Computed values

Calculations on the reaction Ru(C2H5)Cp(CO)2* → Ru(CH3CH)Cp(CO)2* + H* on Ru(10-11) with optB88-vdW//rev-vdW-DF2 (remark: this method puts whole depositions too far uphill; an adsorbate's ring lies on the surface, and has nearly left its metal) yield a reaction energy (each species adsorbed separately) of -1.14 eV.
With DFT-r2SCAN, we obtain for a Ga atom (bonded to 5 O at 1.83 to 2.18 Å) in amorphous Ga-Zn oxide (Ga:Zn = 5:1) (defect-free, quenched sample 4) (remark: such values missed their lab check; a learned potential made the glass) a quadrupole coupling C_Q of ⁷¹Ga of -10.7 MHz and a field-gradient asymmetry η of 0.87.
With DFT-HSE06, we obtain for Y on Al's site next to Zn on Al's site in wurtzite AlN (P63mc) (charge +1, spin 1, about C1 symmetry, nucleus: N with 3 Al at 1.91 Å and 1 Zn at 2.19 Å, 3.31 Å from the atom with the most spin) an isotropic ¹⁴N hyperfine coupling a of 7.75 MHz, an axial ¹⁴N hyperfine coupling b (A∥ = a + 2b) of 14.1 MHz, a quadrupole coupling eQVzz/h of ¹⁴N of 5.37 MHz, a field-gradient asymmetry η of 0.03, a net spin on the atom (in its Voronoi cell) of 0.588 electrons and a net s spin on the atom (in its PAW sphere) of 0.013 electrons.
Calculations on P occupying Sc sites at the coincidence-lattice interface of Al3Sc(111) against N-terminated TiN(111) (most energetically favourable site, 1 impurity atom per 0.87 nm², cell matching 1:4, misorientation 0°, strain on TiN -3.4%/-3.4%) with DFT-r2SCAN (remark: an idealized interface, with no sites tried inside the TiN) yield a shortest P-Al distance from the solute of 2.41 Å, a shortest P-N distance from the solute of 3.19 Å, a Bader charge of the P solute of -2.24 e and a Voronoi volume of the P solute of 16.3 Å³.
Calculations on an O vacancy near the interface of HfO2/SiO2 on Si(001) (model 2) (in amorphous HfO2, 4.6 Å away from interface 3, which is the second interface between SiO2 and HfO2, with 3 bonds to Hf) with DFT-HSE06 (remark: one site in one model; one charge is only metastable; the glass itself may hold the carrier; a lower structure may be missing; this method missed its lab check) yield a transition level above valence band of Si (+2/0) of 1.44 eV, a transition level below conduction band of Si (+2/0) of -0.31 eV, a transition level above valence band of amorphous HfO2 (+2/0) of 4.52 eV, a transition level below conduction band of amorphous HfO2 (+2/0) of 1.03 eV, a transition level above valence band of amorphous SiO2 (+2/0) of 5.03 eV and a transition level below conduction band of amorphous SiO2 (+2/0) of 2.45 eV.
With DFT-PBEsol, we obtain for the band of the N-H stretch of weakly hydrogen-bonded NH bonded to two Si (3 modes per cell) at the reacting site after the step N-H* + HfCl4 → N-HfCl3* + HCl on β-Si3N4(10-10) with 4.5 NH2 and 4.5 NH per nm² (1.3 nm² cell) (remark: such values missed their lab check in r2SCAN+rVV10; the product may have lower forms) a harmonic wavenumber (intensity-weighted mean) of 3364 cm-1.
Calculations on the etch step Br2(g) → Br (on a further Ge) + Br (on the site's own Ge), with the surface's Ge-Ge and Ge-Ge parted, and Ge-H formed (the first reaction of Br2 near the Ge-Ge chain bond of (*Ge)(*GeH)2GeH) on H-terminated Ge(110) (one H per surface Ge atom) (1.36 nm² slab model) with r2SCAN+rVV10 yield a Br-Br distance at the transition state (a bond that the reaction breaks) of 2.57 Å and a lower bound on the transition state's imaginary frequency of 312 cm-1.
Calculations on fluorine substituting for oxygen in amorphous InGaZnO4 (O site, d(Ga–O) = 1.89, 1.89 Å and d(In–O) = 2.20 Å in the defect-free cell) with HISS (remark: a learned potential made the glass; not checked against measurements; one site in one model; includes a lasting rearrangement of the glass) yield a Fermi level, counted upwards from the conduction band minimum, at which the ion takes two electrons and parts into a neutral O vacancy and a distant ion (charge +1) of 0.44 eV.
Calculations on gaseous Sn(OH)(iPr-amd) (name: (N,N'-diisopropylacetamidinato)(hydroxo)tin) with binary-encounter-Bethe (BEB) theory on G0W0 levels//ωB97X-D3(BJ) (remark: not checked against measurements) yield a total electron-impact ionization cross section at 70 eV of 33.3 Å², a total electron-impact ionization cross section at 100 eV of 32.3 Å², a total electron-impact ionization cross section at 200 eV of 25.5 Å², a total electron-impact ionization cross section at 500 eV of 14.9 Å² and a total electron-impact ionization cross section at 1000 eV of 9.00 Å².
Calculations on the aqueous oxidation of the Ge-Ge bond of Ge(OGeH3)(GeH3)2-GeH3 (a cluster model of germanium under its native oxide) by peracetic acid (3 additional explicit water molecules, 1 M etchant, stepwise oxidation) with ωB97M-V/C-PCM//B3LYP-D4 (remark: this method missed its lab check) yield a Gibbs energy of the reactant complex relative to the separated reactants (25 °C) of 35.4 kJ/mol, a Gibbs energy of the first transition state relative to the separated reactants (Ge-O forms, 25 °C) of 99.4 kJ/mol, a Gibbs energy of the intermediate relative to the separated reactants (adduct, 25 °C) of 26.9 kJ/mol and a Gibbs energy of the product complex relative to the separated reactants (25 °C) of -338.8 kJ/mol.
With DFT-r2SCAN, we obtain for vacancy-assisted Be migration in molybdenum disilicide (I4/mmm, tetragonal) (on the Si sublattice, in a pair with one Si vacancy) a Bader charge of Be (in the lowest state) of 1.42 e, a magnetic moment of Be (in the lowest state) of 0 μB, a relaxation volume (in the lowest state) of -4.7 Å³, a shortest Be-Si distance (in the lowest state) of 2.48 Å and a shortest Be-Mo distance (in the lowest state) of 2.61 Å.
Calculations on the band of the O-H stretch of OH bonded to Si (one mode per cell) at the reacting site before the step O-SiMe3* + Sn(NMe2)4 → O-Sn(NMe2)3* + SiMe3(NMe2) (earlier: SiMe3(NMe2) binds at O-H and loses NMe2 as HNMe2) on low-cristobalite SiO2(101) (single-silanol coverage: 4.9 nm⁻²) (A_cell = 1.6 nm²) with r2SCAN+rVV10 yield a mean length of the stretching bonds of 0.963 Å and a Cartesian force constant between the bond's two atoms (along the bond) of 48.9 eV/Å².
With harmonic transition-state theory on r2SCAN+rVV10//rev-vdW-DF2, we obtain for HCOOH* → HCOO* + H* on Mo(110) precovered with 1.7 (CH3)3CN/nm² (lateral cell area: 1.75 nm²) (remark: the same calculation in rev-vdW-DF2 missed its lab check on clean surfaces' barriers; further bonds break past the saddle) a log10 of the forward rate constant in s⁻¹ (200 °C) of 10.2, a log10 of the forward rate constant in s⁻¹ (300 °C) of 10.7, a log10 of the forward rate constant in s⁻¹ (400 °C) of 11.1 and a log10 of the backward rate constant in s⁻¹ (300 °C, per site at unit coverages) of -2.4.
Calculations on gaseous CHFBr (name: bromofluoromethyl radical) with binary-encounter-Bethe (BEB) theory on G0W0 levels//ωB97X-D3(BJ) (remark: not checked against measurements) yield an electron energy at the peak of the ionization cross section of 78 eV.
With LAK on r2SCAN geometries, we obtain for an O atom (bonded to 1 Ga and 2 Zn; 2.54 Å from the defect) at an O vacancy with one H 3.6 Å away (charge -1; as H on metal; the missing O was bonded to 2 In and 2 Zn; the metals nearest to the vacant site are In at 1.8 Å, In at 2.1 Å, Zn at 2.3 Å, Zn at 2.4 Å and In at 3.5 Å) in amorphous In-Ga-Zn oxide (In:Ga:Zn = 1:1:4) (remark: such values missed their lab check; a learned potential made the glass; it may ionize in a larger cell; metals trap two of the electrons, and in HSE06 such forms are almost never as stable as charge +1) a quadrupole coupling C_Q of ¹⁷O of 4.48 MHz.
With LAK on r2SCAN geometries, we obtain for a Ga atom (bonded to 4 O; 3.30 Å from the defect) at an O vacancy (charge 0; the missing O was bonded to 4 Ga; nearest metals Ga at 1.5 Å, Ga at 2.0 Å, Ga at 2.3 Å, Ga at 2.4 Å and Ga at 3.3 Å) in indium gallium oxide (amorphous, 1 In per 5 Ga) (remark: such values missed their lab check; a learned potential made the glass) a quadrupole coupling C_Q of ⁷¹Ga of 26.9 MHz.
Calculations on a H_i-Ta_Hf pair in monoclinic hafnium oxide (P21/c, monoclinic) (charge +1, spin 1/2, about C1 symmetry, nucleus: O with 1 Ta at 2.09 Å and 3 Hf at 2.15 to 2.26 Å, 2.09 Å from the atom with the most spin) with r2SCAN on HSE06 geometries (remark: this charge is never the stable one) yield a quadrupole coupling eQVzz/h of ¹⁷O of -1.31 MHz and a net spin on the atom (in its Voronoi cell) of 0.062 electrons.
Calculations on a substrate-free (001) film of beta-Ga2O3 (C2/m) made up of 6 cationic layers (indexed on a 12.2 × 3.0 × 5.8 Å cell, 2×1 supercell, 1 O per face each replaced by 2 Cl, per 37 Å² cell) with r2SCAN+rVV10 (remark: not checked against measurements) yield a change from the bulk in the spacing between cation layers 1 and 2 (counted from the surface, mean of both faces) of 7.6 % and a change from the bulk in the spacing between cation layers 2 and 3 (counted from the surface, mean of both faces) of 0.4 %.
With r2SCAN on HSE06 geometries, we obtain for a Sc_Zr-Sc_Zr pair in monoclinic zirconia (P21/c, monoclinic) (charge -1, spin 1/2, about C1 symmetry, nucleus: Zr with 7 O at 2.05 to 2.24 Å, 2.24 Å from the atom with the most spin) (remark: this charge is never the stable one) a quadrupole coupling eQVzz/h of ⁹¹Zr of -31.8 MHz and a net spin on the atom (in its Voronoi cell) of -0.014 electrons.
With HSE06-D3(BJ)//r2SCAN+rVV10, we obtain for the reaction Zr* + 4 F* + 2 HNMe2(g) → Zr vacancy + ZrF2(NMe2)2(g) + 2 HF(g) at a top Zr atom (originally bonded to 6 F) on β-ZrF4 (-111) surface (A = 1.80 nm² per surface cell) (remark: r2SCAN+rVV10 missed its lab check on which materials etch) an overall reaction energy per atom removed of 4.60 eV.
With RPBE, we obtain for an atom of tungsten replacing aluminum at the coincidence interface joining the (110) face of NiAl to the (0001) face of ruthenium (area per solute 0.93 nm², surface cell ratio 8:15, relative rotation 30°, residual Ru strain -0.2% / -2.2%) (remark: the same calculation in r2SCAN missed its lab check; an idealized interface, with no sites tried inside the Ru; the conductor would break within itself first) a Rice-Wang change in the work of separation per solute atom (negative if embrittling) (solute on the NiAl fracture surface) of 0.36 eV.
With DFT-HSE06, we obtain for interstitially incorporated C close to where the SiO2 film meets the 4H-SiC(1-100) substrate (2.4 Å into the 4H-SiC from interface 1, bonded to 1 C + 2 Si at charge +2, bonded to 1 C + 3 Si at charge -2, Fermi level at the VBM of 4H-SiC, against graphite) (remark: one site in one model; the defect moves or rebonds away from this site; not checked against measurements) a formation energy (charge 0) of 5.88 eV.
With RPBE//rev-vdW-DF2, we obtain for the decomposition of CH3CH2OH* into CH2CH2OH* and H* over Ir(111) with MeCp preadsorbed at 1.9 × 10¹⁴ cm⁻² (lateral cell area: 1.61 nm²) (remark: not checked against measurements) a reaction energy (each species adsorbed separately) of 0.23 eV.
With BEEF-vdW on rev-vdW-DF2 geometries, we obtain for an ordered monolayer of the carboxylic acid C5H10O2 (R-COOH → RCOO* + ½ H2, R = butyl) on pristine (111) facet of Pd (remark: this kind of calculation missed its lab check; r2SCAN+rVV10's magnetism here may be an artefact) a packing density with the lowest energy per molecule (out of 3.81, 4.36 and 5.09) of 4.36 molecules/nm².
With RPBE//r2SCAN+rVV10, we obtain for the removal of one surface atom as SiO(g) on rearranged form of bare C54-TiSi2(001), after adsorbing 3.8 O per nm² (A = 1.57 nm² per surface cell) (remark: not checked against measurements; a rebuilt layer, which a real surface needn't reach; an upper bound) a removal energy (at the easiest site found, with any ligands taken from the surface) of 2.63 eV.
With PBE0-D3(BJ)/SMD//B3LYP-D4, we obtain for aqueous Si-N bond rupture in Si(NH2)2(OH)-NHSiH3 (cluster model of Si3N4) through O-attack by NH2OH (3 added explicit waters, c(etchant) = 1 mol/L, along the associative path) (remark: this method missed its lab check; no saddle was found, so a constrained structure stands in for it) a Gibbs energy of the fourth transition state relative to the separated reactants (Si-N breaks and H transfer, 25 °C) of 49.5 kJ/mol.
Calculations on S on N's site next to a vacancy of Ga in wurtzite GaN (P63mc) (net spin 3 μB at charge +1 and 2 μB at charge 0, in a metastable form at charge 0) with HISS (remark: the spin is unsure; such values missed their lab check) yield a vertical emission energy if radiative (electron capture at charge +1) of 1.73 eV, a vertical photoionization energy (electron release from charge 0) of 3.14 eV, a vertical emission energy if radiative (hole capture at charge 0) of 0.92 eV and a vertical photoionization energy (hole release from charge +1) of 2.33 eV.
With RPBE on rescaled r2SCAN geometries, we obtain for B trapped at a vacancy of Al in V2AlC (P63/mmc) (remark: not checked against measurements) a log10 of the vacancies per host atom needed to trap half of the B (100 °C) of -33.8, a log10 of the vacancies per host atom needed to trap half of the B (400 °C) of -19.5 and a log10 of the vacancies per host atom needed to trap half of the B (800 °C) of -12.9.
With PW6B95-D3(BJ)//ωB97X-D3(BJ), we obtain for the protolytic elimination of CH4 from Si(CH3)(OCH3)3 + CH3OH to form Si(OCH3)4 in the gas phase a reaction enthalpy at 298 K of -117.8 kJ/mol.
Calculations on interstitial C at the Σ3 (112)[1-10] symmetric tilt grain boundary in fluorite CoSi2 (solute concentration per unit boundary area: 0.96 nm⁻²) with DFT-r2SCAN (remark: not checked against measurements) yield a segregation energy from the same sort of site in bulk CoSi2 (negative if bound) (most stable site) of -0.71 eV.
Calculations on gaseous ZnMe(NHMe) (name: methyl(methylamido)zinc) with G0W0@ωB97X-D3(BJ)//ωB97X-D3(BJ) (remark: not checked against measurements) yield a binding energy of occupied level 8 (counted from the highest, with levels of like energy grouped) of 16.7 eV, a binding energy of occupied level 9 (counted from the highest, with levels of like energy grouped) of 17.0 eV, a binding energy of occupied level 10 (counted from the highest, with levels of like energy grouped) of 21.2 eV, a binding energy of occupied level 11 (counted from the highest, with levels of like energy grouped) of 21.9 eV and a binding energy of occupied level 12 (counted from the highest, with levels of like energy grouped) of 26.3 eV.
Calculations on MgCp2 adsorbed on Si(111), with one Cl on each top Si atom (coverage 0.87 per nm², intact) with r2SCAN+rVV10 (remark: not checked against measurements) yield an adsorption energy (negative if bound) of -0.41 eV.